Computed values

Task: estimate the r²SCAN+rVV10 result for the ligand transfer F* + Zn(CH3)2 → CH3* + ZnF(CH3), which hands CH3 to a top La atom (originally bonded to 9 F) on LaF3 (0001) (1.33 nm² surface cell).
Answer: Bader charge of the reacting F atom at the transition state -0.78 e, Bader charge of the reacting Zn atom at the transition state 1.03 e and Bader charge of the reacting C atom at the transition state -0.41 e

Task: estimate the r²SCAN+rVV10 result for the etch step *Al + *OH + HF(g) + H2O(g) → *Al-F + H2O(g) + H2O(g) (HF turning OH into H2O, with H2O as the proton's relay) on (10-10)-oriented AlN with one Al–OH bond per surface Al and one N–H bond per surface N (0.93 nm² surface cell) (remark: the surface is metastable, as it has a lower form; charges from the smooth valence density).
Answer: Bader charge of the reacting F atom at the transition state -0.82 e